monoclinic Mg2N4SiSn (Pc) was studied in DFT (PBE), where its calculated energy gap equals 2.14 eV.